Within strained cells' levels (r²SCAN, without spin-orbit coupling), Au4GeO4 (space group P42/n) is found to have a deformation potential constant for holes of 3.0 eV. A (110) slab of cubic GaCe3 (space group Pm-3m) was studied in r²SCAN, where its surface energy σ equals 1.1 J/m^2. monoclinic Zn2Ge2AsP3 (space group C2) (temperature: 600, carriers: electrons, doping: 19) was studied in AMSET, without screening, in r²SCAN with spin-orbit coupling, where its thermoelectric power from AMSET for 10¹⁹ electrons/cm³ at 600 K equals -410 μV/K. hexagonal Cu2Hf (space group P6/mmm) was studied in r²SCAN, where its rigidity modulus equals 55 GPa and its Young's modulus E equals 146 GPa. Within HSE06+D3, orthorhombic CdHg2Te3 (space group Imm2) is found to have a calculated energy gap of 0.6 eV. Within r²SCAN, hexagonal V3Ca5O13 (space group P63/m) (remark: without LO-TO splitting) is found to have a highest phonon wavenumber at q = 0 (without LO–TO splitting) of 949 cm^-1. Ti3Bi (space group P63/mmc) (no spin) was studied in r²SCAN, where its calculated energy gap equals 0.0 eV. As measured, Ti3Bi (phase not stated) has a band gap of 0 eV (a metal, no gap). Within r²SCAN, BaCa2MgSi2O8 (space group P-3) is found to have a percentage of the positive CTE contribution offset by negative-Grüneisen modes at 300 K (r2SCAN) of 0.00 %, an α_V/3 at 300 K (r2SCAN, full QHA) of 10.6 10⁻⁶/K and a thermal expansion mismatch (r2SCAN mean α_L over 300–1000 K vs. 5 × 10⁻⁶/K) of 6.6 10⁻⁶/K. Within r²SCAN, Pd2Zn (space group I4/mmm) is found to have a cell volume per atom of 14 Å3/atom. Within HSE06 with independent particles, at long wavelengths, monoclinic (C5H6N5)2Cl2·H2O (space group P2/c) (wavelength: 589) is found to have a n(0) (HSE06, IPA) of 1.74 and a HSE06 independent-particle birefringence in the long-wavelength limit of 0.252. monoclinic SrP2O6 (space group P21/c) was studied in r²SCAN0, where its enthalpy of formation equals -2.8 eV per atom. Experiment gives SrP2O6 (phase not stated) a formation enthalpy of -2.831 eV/atom (derived from vapour pressure data, Knudsen effusion). Within r²SCAN, tetragonal AlCd2AgS4 (space group I-42m) is found to have a bulk modulus K of 64 GPa. tetragonal SnIn2ZnP4 (space group I-42m) was studied in Boltzmann equation in r²SCAN+rVV10, where its relative coherence contribution to the lattice thermal conductivity at 300 K (BTE, r2SCAN) equals 0.18 %, its κ_L anisotropy (max/min) at 300 K from the r²SCAN phonon BTE equals 1.00, its smallest principal value of the lattice thermal conductivity tensor at 300 K from the Boltzmann transport equation with r²SCAN equals 39.71 W m⁻¹ K⁻¹, its mean relative spectral width of the phonon modes at 300 K from Boltzmann transport theory at the r²SCAN level equals 0.33 % and its average κ_lat (r2SCAN+vdW, 300 K) equals 39.7 W m⁻¹ K⁻¹. tetragonal Pb3GeTe4 (space group P4/mmm) was studied in r²SCAN+rVV10, where its crystal density equals 7.69 g cm⁻³, its E_hull (compound itself excluded from the hull) equals 55 meV per atom and its cohesion energy equals 3.23 eV per atom. Within r²SCAN, with independent particles, orthorhombic WTiB2 (space group Amm2) is found to have an extinction coefficient κ of the film at a wavelength of 248 nm of 2.49 and a film n at 248 nm of 2.67. Within G₀W₀@r²SCAN, SrRhBi (space group P21/c) is found to have a G0W0 quasiparticle lifetime of electrons 2 eV above the Fermi level of 8.0 fs, a mean free path for inelastic scattering of 2 eV electrons at the G0W0 level of 2.4 nm, a mean free path for inelastic scattering of 5 eV electrons at the G0W0 level of 0.7 nm, a quasihole lifetime at 2 eV from one-shot GW of 4.9 fs and a hot-hole inelastic mean free path λ_h at 2 eV from one-shot GW of 0.5 nm. Within HSE06, with r²SCAN's spin-orbit correction, monoclinic Pb3Ca2O8 (space group C2/m) is found to have a calculated band gap energy E_g of the photodiode material of 2.49 eV. Within r²SCAN, orthorhombic AlW5 (space group Cmmm) is found to have a cell volume per atom of 16 Å3/atom. Within r²SCAN, the (21-31) surface of Y3CoO6 (space group R-3) (no spin) is found to have a surface energy σ of 1.3 J/m^2. monoclinic GaLiSi2O6 (space group C2/c) was studied in an optimally tuned hybrid (PBE-based), where its tuned fraction of short-range exact exchange equals 34.3 % and its ⟨r²⟩ − ⟨r⟩² of the Wannier function used for tuning equals 0.89 Å². tetragonal MgTb2 (space group I4/mmm) was studied in r²SCAN (remark: 4f moments left out), where its magnetic moment per atom equals 0.3 μ_B/atom. monoclinic ZnRh4Si2 (space group C2/m) was studied in r²SCAN, where its rigidity modulus equals 30 GPa and its Young's modulus E equals 84 GPa. Within r²SCAN, HfRh2 (space group Cmmm) is found to have a bulk resistivity at room temperature of 15 uOhm cm. NbCuAl (space group Amm2) was studied in phonons alone in r²SCAN, at 300 K, where its electron λ_mfp (300 K, r2SCAN, any SOC correction applied) equals 6.0 nm and its ρ_ph(300 K) from r2SCAN with any SOC correction equals 40.31 uOhm cm. Ni2SiO4 (space group Fd-3m) (temperature: 300, mass of: Ni, mass: 24.3) was studied in Boltzmann equation in r²SCAN+U, with Ni's mass set to 24.3, where its mean fractional linewidth ⟨Γ/ω⟩ at T = 300 K from the phonon BTE (r2SCAN+U, one element assigned a different mass) equals 0.74 %, its off-diagonal fraction of the phonon thermal conductivity at 300 K in an r2SCAN+U BTE calculation with the mass of one atomic species changed equals 2.73 %, its proportion of heat-carrying phonon scattering caused by 4-phonon interactions at 300 K (Peierls-Boltzmann equation, r2SCAN with a Hubbard U correction, one element assigned a different mass) equals 3.4 % and its phonon MFP at 50% κ_L accumulation at 300 K from the r2SCAN+U BTE with the atomic mass of one element modified equals 48.1 nm. CdI2-type YbI2 was studied in HSE, where its calculated energy gap equals 3.2 eV. Within r²SCAN+rVV10, a (001) slab of orthorhombic SnTi2CaO6 (space group Amm2) (remark: may be polar) is found to have a surface energy σ of 1.2 J/m^2. Within r²SCAN, cubic IrSr6Na2 (space group Fm-3m) is found to have an enthalpy of formation of -0.1 eV per atom. rhombohedral Bi2Te2Se (space group R-3m) (temperature: 600, bands: hse06, carriers: holes, doping: 19) was studied in strained cells' levels (r²SCAN, without spin-orbit coupling), where its deformation potential constant for holes equals 5.7 eV. Within r²SCAN, monoclinic LaSbO4 (space group P21/c) (no spin) is found to have an enthalpy of formation of -2.4 eV per atom. A (10-1) slab of triclinic AlAu4Cu5 (space group P-1) was studied in r²SCAN, where its surface energy σ equals 1.2 J/m^2. monoclinic SnEuI4 (space group P2/c) was studied in r²SCAN (remark: the magnetic order is undecided), where its largest local moment equals 6.93 μB, its saturation magnetisation μ_0M_s equals 0.30 T and its ferromagnetic stabilization energy relative to the lowest competing magnetic order equals 0.0 meV per magnetic atom.